niobium selenide Nb$_2$Se [P4/nmm]; rev-vdW-DF2; C$_{33}$: 75.11 GPa; C$_{44}$: 24.14 GPa; Poisson's ratio (Hill): 0.267
Cs2ScCl5 [P4/mmm]; GGA-PBEsol; C$_{33}$: 53.61 GPa; C$_{44}$: 5.98 GPa; Poisson's ratio (Hill): 0.254; longitudinal wave speed c$_L$ in a polycrystal: 2.713 km/s; S-wave velocity of the polycrystalline material: 1.557 km/s; elastic Debye temperature θ$_D$: 158.7 K
YPd$_2$Al$_3$ intermetallic [P6/mmm]; HSE06; C$_{33}$: 261.3 GPa; C$_{44}$: 74.13 GPa; Poisson's ratio (Hill): 0.251; longitudinal wave speed c$_L$ in a polycrystal: 5.965 km/s; S-wave velocity of the polycrystalline material: 3.438 km/s; elastic Debye temperature θ$_D$: 437.9 K
ruthenium palladium nickel silicide RuPdNi$_2$Si$_2$ [P4mm]; GGA-PBEsol; C$_{33}$: 369.6 GPa; C$_{44}$: 94.28 GPa; unscreened plasma energy averaged over polarisation directions: 2.324 eV; ω$_p$ (basal plane): 2.104 eV; free-carrier plasma energy in the c direction: 2.712 eV; mean ρ$_0$ × λ over crystal directions: 25.99 10⁻¹⁶ Ω m²
zirconium titanium telluride ZrTi$_2$Te$_6$ [P-31m]; rVV10; C$_{33}$: 46.53 GPa; C$_{44}$: 14.82 GPa; Poisson's ratio (Hill): 0.259
CaSiSeO6 [P312]; GGA-PBEsol; C$_{33}$: 164.6 GPa; C$_{44}$: 53.49 GPa; Poisson's ratio (Hill): 0.264; longitudinal wave speed c$_L$ in a polycrystal: 7.553 km/s; S-wave velocity of the polycrystalline material: 4.276 km/s; elastic Debye temperature θ$_D$: 636.6 K
GaAl3As2Bi2 [P3m1]; GGA-PBEsol; C$_{33}$: 113.3 GPa; C$_{44}$: 21.93 GPa; Poisson's ratio (Hill): 0.288; longitudinal wave speed c$_L$ in a polycrystal: 3.997 km/s; S-wave velocity of the polycrystalline material: 2.182 km/s; elastic Debye temperature θ$_D$: 241.1 K
lead cadmium sulfide PbCd$_3$S$_4$ [I-42m]; GGA-PBEsol; C$_{33}$: 61.89 GPa; C$_{44}$: 5.57 GPa; highest Γ-point phonon frequency of the simulation cell: 280.4 1/cm; Poisson's ratio (Hill): 0.438; longitudinal wave speed c$_L$ in a polycrystal: 3.504 km/s; S-wave velocity of the polycrystalline material: 1.164 km/s
chromium aluminum boride Cr$_8$Al$_3$B [P422]; GGA-PBEsol; C$_{33}$: 343.1 GPa; C$_{44}$: 107.5 GPa; Poisson's ratio (Hill): 0.333; longitudinal wave speed c$_L$ in a polycrystal: 7.003 km/s; S-wave velocity of the polycrystalline material: 3.503 km/s; elastic Debye temperature θ$_D$: 514.5 K
niobium vanadium ruthenium carbide NbVRuC [P-3m1]; GGA-PBEsol; C$_{33}$: 484.1 GPa; C$_{44}$: 41.71 GPa; Poisson's ratio (Hill): 0.363; longitudinal wave speed c$_L$ in a polycrystal: 6.513 km/s; S-wave velocity of the polycrystalline material: 3.016 km/s; elastic Debye temperature θ$_D$: 437.5 K
AlFeB$_2$O$_6$ [R-3]; HISS (remark: not the ground state); C$_{33}$: 315.8 GPa; C$_{44}$: 108.5 GPa; largest local magnetic moment (spin contribution): 4.310 Bohr magnetons; Poisson's ratio (Hill): 0.254; longitudinal wave speed c$_L$ in a polycrystal: 10.04 km/s; S-wave velocity of the polycrystalline material: 5.765 km/s
MgGa2Se4 [I-4]; r²SCAN; C$_{33}$: 55.91 GPa; C$_{44}$: 32.17 GPa; highest Γ-point phonon frequency of the simulation cell: 283.9 1/cm; Poisson's ratio (Hill): 0.265; longitudinal wave speed c$_L$ in a polycrystal: 3.860 km/s; S-wave velocity of the polycrystalline material: 2.182 km/s
titanium ruthenium silicide TiRu$_5$Si$_4$ [P4/mmm]; GGA-PBEsol; C$_{33}$: 471.0 GPa; C$_{44}$: 76.47 GPa; Poisson's ratio (Hill): 0.320; longitudinal wave speed c$_L$ in a polycrystal: 6.859 km/s; S-wave velocity of the polycrystalline material: 3.528 km/s; elastic Debye temperature θ$_D$: 504.5 K
titanium tungsten aluminum carbide TiWAlC [P-3m1]; GGA-PBEsol; C$_{33}$: 319.6 GPa; C$_{44}$: 149.9 GPa; Poisson's ratio (Hill): 0.213; longitudinal wave speed c$_L$ in a polycrystal: 6.290 km/s; S-wave velocity of the polycrystalline material: 3.797 km/s; elastic Debye temperature θ$_D$: 528.2 K
strontium lead phosphide SrPbP [P4/nmm]; r²SCAN; C$_{33}$: 90.57 GPa; C$_{44}$: 18.56 GPa; Poisson's ratio (Hill): 0.266; longitudinal wave speed c$_L$ in a polycrystal: 3.486 km/s; S-wave velocity of the polycrystalline material: 1.968 km/s; elastic Debye temperature θ$_D$: 209.3 K
Ba$_3$SeO$_6$ [R-3]; GGA-PBEsol; C$_{33}$: 148.8 GPa; C$_{44}$: 41.40 GPa; Poisson's ratio (Hill): 0.390; longitudinal wave speed c$_L$ in a polycrystal: 4.714 km/s; S-wave velocity of the polycrystalline material: 2.005 km/s; elastic Debye temperature θ$_D$: 270.4 K
indium aluminum nitride InAl$_5$N$_6$ [P31m]; GGA-PBEsol; C$_{33}$: 348.0 GPa; C$_{44}$: 96.19 GPa; Poisson's ratio (Hill): 0.264; empirically predicted hardness H$_V$: 16.07 GPa; longitudinal wave speed c$_L$ in a polycrystal: 8.966 km/s; S-wave velocity of the polycrystalline material: 5.075 km/s
Hf$_2$IrAl$_3$ intermetallic [R-3m]; GGA-PBEsol; C$_{33}$: 313.9 GPa; C$_{44}$: 106.0 GPa; unscreened plasma energy averaged over polarisation directions: 3.939 eV; ω$_p$ (basal plane): 3.722 eV; free-carrier plasma energy in the c direction: 4.340 eV; mean ρ$_0$ × λ over crystal directions: 14.41 10⁻¹⁶ Ω m²
MgZrO3 [R3c]; GGA-PBEsol; C$_{33}$: 232.4 GPa; C$_{44}$: 86.98 GPa; Poisson's ratio (Hill): 0.275; longitudinal wave speed c$_L$ in a polycrystal: 7.536 km/s; S-wave velocity of the polycrystalline material: 4.201 km/s; elastic Debye temperature θ$_D$: 618.3 K
Ca4Ag [I4/m]; LDA; C$_{33}$: 48.84 GPa; C$_{44}$: 13.23 GPa; Poisson's ratio (Hill): 0.360; longitudinal wave speed c$_L$ in a polycrystal: 3.506 km/s; S-wave velocity of the polycrystalline material: 1.638 km/s; elastic Debye temperature θ$_D$: 172.0 K
Co2PdAl3 [P4/mmm]; GGA-PBEsol; C$_{33}$: 236.2 GPa; C$_{44}$: 118.8 GPa; Poisson's ratio (Hill): 0.278; longitudinal wave speed c$_L$ in a polycrystal: 6.727 km/s; S-wave velocity of the polycrystalline material: 3.730 km/s; elastic Debye temperature θ$_D$: 537.1 K
calcium lanthanum indium nitride CaLa$_2$InN [P4/mmm]; HSE06; C$_{33}$: 106.6 GPa; C$_{44}$: 54.02 GPa; Poisson's ratio (Hill): 0.208; longitudinal wave speed c$_L$ in a polycrystal: 4.784 km/s; S-wave velocity of the polycrystalline material: 2.906 km/s; elastic Debye temperature θ$_D$: 322.1 K
HgSiSbH [P3m1]; rev-vdW-DF2; C$_{33}$: 11.56 GPa; C$_{44}$: 4.08 GPa; Poisson's ratio (Hill): 0.242
Sc$_4$C$_2$SbTe [P-6m2]; GGA-PBEsol; C$_{33}$: 191.7 GPa; C$_{44}$: 67.88 GPa; Poisson's ratio (Hill): 0.246; longitudinal wave speed c$_L$ in a polycrystal: 6.029 km/s; S-wave velocity of the polycrystalline material: 3.498 km/s; elastic Debye temperature θ$_D$: 444.8 K